Simulation summary

With r2SCAN, we obtain for Ba8PtGa2 (space group C2/m) a ΔHf of -0.3 eV per atom.
With r2SCAN, we obtain for Sr2RhIr3Ge4 (space group P-4m2) a ΔHf of -0.7 eV per atom.
Calculations on CsLi2OsCl8 (space group P-1) with r2SCAN+rVV10 yield a ΔHf of -1.4 eV per atom.
With r2SCAN, we obtain for Ca4AuGe3 (space group Pmm2, #25) a ΔHf of -0.7 eV per atom.
With r2SCAN, we obtain for Na2YbNb2O7 (space group Imm2, #44) a ΔHf of -2.8 eV per atom.
With r2SCAN, we obtain for In2P2O7 (space group P21/c, #14) a ΔHf of -2.1 eV per atom.
Calculations on Ni5Rh2Pt2 (space group C2/m, #12) with r2SCAN yield a ΔHf of 0.0 eV per atom.
With r2SCAN, we obtain for TiAs2 (space group C2/m, #12) a ΔHf of -0.7 eV per atom.